Calculations on a complex of a substitutional titanium impurity at the hafnium site and a substitutional silicon impurity at the hafnium site (Ti_Hf–Si_Hf) in HfO2 [No. 29] (charge -3, spin 3/2, about C1 symmetry, nucleus: O with 1 Si at 1.68 Å and 2 Hf at 2.17 to 2.22 Å, 3.65 Å from the atom with the most spin) with HSE06 hybrid DFT (remark: a state with opposed spins is lower; the ground state is unsure; the electron may be partly the host's own) yield an isotropic ¹⁷O hyperfine coupling a of -23.2 MHz, an axial ¹⁷O hyperfine coupling b (A∥ = a + 2b) of -3.41 MHz, a net spin on the atom (in its Voronoi cell) of 0.066 electrons, a net s spin on the atom (in its PAW sphere) of 0.008 electrons and a net p spin on the atom (in its PAW sphere) of 0.046 electrons.
Calculations on N on O's site next to Nb on Zr's site in monoclinic ZrO2 [P21/c] (charge +1, spin 1/2, on the O site with 3 Zr at a mean 2.09 Å, about C1 symmetry, nucleus: O with 3 Zr at 2.19 to 2.28 Å and 1 Nb at 2.23 Å, 2.85 Å from the atom with the most spin) with DD-PBE0 on HSE06 geometries (remark: this charge is never the stable one) yield an isotropic ¹⁷O hyperfine coupling a of -8.48 MHz, an axial ¹⁷O hyperfine coupling b (A∥ = a + 2b) of -4.03 MHz, a quadrupole coupling eQVzz/h of ¹⁷O of -1.76 MHz and a net spin on the atom (in its Voronoi cell) of 0.024 electrons.
Calculations on a complex of a substitutional nitrogen impurity at the oxygen site and a substitutional nitrogen impurity at the oxygen site (N_O–N_O) in theta-Al2O3 [No. 12] (charge -1, spin 1/2, on the O site with 3 Al at a mean 1.79 Å and the O site with 3 Al at a mean 1.79 Å, about C2h symmetry, nucleus: O with 4 Al at 1.80 to 2.05 Å, 2.79 Å from the atom with the most spin, mean of 4 alike) with r2SCAN on HSE06 geometries (remark: this charge is never the stable one; in a test radical the isotropic part was over 25% off the all-electron value) yield an isotropic ¹⁷O hyperfine coupling a of 3.76 MHz and an axial ¹⁷O hyperfine coupling b (A∥ = a + 2b) of -0.16 MHz.
With HSE06 hybrid DFT, we obtain for a complex of hydrogen at an interstitial site and a substitutional titanium impurity at the hafnium site (H_i–Ti_Hf) in ordered Hf0.5Zr0.5O2 [No. 7] (polar orthorhombic phase, Hf and Zr in alternate (001) planes, charge 0, spin 1/2, about C1 symmetry, nucleus: O with 1 Ti at 2.08 Å, 2 Zr at 2.12 to 2.23 Å and 1 Hf at 2.22 Å, 2.08 Å from the atom with the most spin) an isotropic ¹⁷O hyperfine coupling a of 2.57 MHz, an axial ¹⁷O hyperfine coupling b (A∥ = a + 2b) of -1.60 MHz, a quadrupole coupling eQVzz/h of ¹⁷O of -1.38 MHz, a field-gradient asymmetry η of 0.38, a net spin on the atom (in its Voronoi cell) of 0.007 electrons and a net p spin on the atom (in its PAW sphere) of -0.003 electrons.
With r2SCAN on HSE06 geometries, we obtain for a complex of a substitutional zinc impurity at the gallium site and a substitutional nitrogen impurity at the oxygen site (Zn_Ga–N_O) in monoclinic Ga2O3 (charge +2, spin 1, on the Ga site with 4 O at a mean 1.84 Å and the O site with 3 Ga at a mean 1.91 Å, about C1 symmetry, nucleus: O with 1 N at 1.27 Å and 1 Ga at 2.05 Å, 1.27 Å from the atom with the most spin) (remark: the ground state is unsure; in a test radical the isotropic part was over 25% off the all-electron value) an isotropic ¹⁷O hyperfine coupling a of -32.6 MHz and an axial ¹⁷O hyperfine coupling b (A∥ = a + 2b) of 19.0 MHz.